Computed values

OH-terminated amorphous HfO$_2$ (6.7 OH nm⁻²), reaction O-H* + GaCl3 → O-GaCl2* + HCl at a full inhibitor layer of aniline (bound by aniline + OH* → C6H6N* + H2O; 4.2 per nm²), less one molecule per cell,, 1.19 nm² cell, gas at 10 Pa / transition-state theory on optB88-vdW//r2SCAN+rVV10 (remark: not checked against measurements; one patch of a glass that a learned potential made; with estimated vibrations) / log10(r$_{net}$ / s⁻¹) per site at 150 °C, competing reactions neglected: 4.2 / log10(r$_{net}$ / s⁻¹) per site at 250 °C, competing reactions neglected: 4.0 / log10(r$_{net}$ / s⁻¹) per site at 350 °C, competing reactions neglected: 3.6